Within optB86b-vdW, bilayer ZnBr₂ of CdI₂ type with parallel layers in AbC/AbC stacking (stacking order: bottom → top, anions: uppercase) (remark: not checked against measurements) is found to have an in-plane rigid-layer mode frequency of 13.8 cm⁻¹ and a wavenumber of the rigid-layer breathing mode of 28.6 cm⁻¹.
Within rev-vdW-DF2, AP-bilayer AlSe of the GaSe type in AbbA BaaB stacking (stacking order: bottom → top, anions: uppercase) (remark: not checked against measurements) is found to have an in-plane rigid-layer mode frequency of 14.3 cm⁻¹ and a wavenumber of the rigid-layer breathing mode of 30.5 cm⁻¹.
AP-bilayer AlTe of the GaSe type in AbbA BaaB stacking (stacking order: bottom → top, anions: uppercase) was studied in rev-vdW-DF2 (remark: not checked against measurements), where its in-plane rigid-layer mode frequency equals 13.0 cm⁻¹ and its wavenumber of the rigid-layer breathing mode equals 25.0 cm⁻¹.